Calculated properties

formula, symmetry, system, method, remark, result
tetragonal CaScAl₆, P4/mmm, under biaxial strain of +3% in the (001) plane, r2SCAN, -, (001) out-of-plane strain -1.173 %
monoclinic SrCuMnGe₂, C2, -, LDA, not the ground state, theoretical band-gap energy 0.00 eV
tetragonal W₂Ta₃Ni, P4/mmm, -, HSE06, -, density of states within about 0.2 eV of the Fermi energy 0.693 states/eV per atom
BaBF5, Pmn21, -, SevenNet-0 (machine-learned potential), -, lowest optical-branch frequency at the BZ center (negative for an imaginary mode) 23.96 cm^-1
Pd8Pb2Bi, C2/m, -, rev-vdW-DF2, -, density of states within about 0.4 eV of the Fermi energy 0.530 states/eV per atom
SrCaBi4O8, Cm, -, SCAN+rVV10, doubtful: it includes the strain energy of another functional's geometry, ΔEf -1.82 eV per atom
Sc5C3N, P63mc, -, PBEsol, -, lowest optical-branch frequency at the BZ center (negative for an imaginary mode) 36.97 cm^-1
Mg2Y3, P4/mmm, at 1.5 GPa, PBEsol, -, volume per atom 26.6 Å³ per atom
rhombohedral Fe₆NO, R3̄, -, vdW-DF-cx, -, density of states within about 0.2 eV of the Fermi energy 0.979 states/eV per atom; spin polarisation in the vicinity of the Fermi level -33.49 %; largest on-site spin moment 1.969 μB
TiW2NiSi4, Pm, -, r2SCAN, -, density of states within about 0.2 eV of the Fermi energy 0.610 states/eV per atom
hexagonal TlGaSeTe, P6̄m2, -, LDA, -, theoretical band-gap energy 0.00 eV
tetragonal UAsTe, P4/nmm, under biaxial strain of +3% in the (001) plane, MACE-MPA-0 (machine-learned potential), -, lowest optical-branch frequency at the BZ center (negative for an imaginary mode) 53.65 cm^-1
rhombohedral LiIr₂AgO₆, R3, "ε = +2% along [112̄0], all other strain components zero", vdW-DF-cx, -, theoretical band-gap energy 0.00 eV
rhombohedral ordered Sr₂PCl₀.₅I₀.₅, R3̄m, -, PET-MAD-S 1.6 (machine-learned potential), -, ΔEf -1.85 eV per atom
Fe4Ni3, I4/mmm, -3.6% uniaxial strain along [001], PBEsol, -, total magnetic moment per atom 1.62 Bohr magnetons per atom
cubic Ru₂FeAl, Fm3̄m, under biaxial strain of +0.8% in the (110) plane, LDA, not the ground state, volume per atom 12.6 Å³ per atom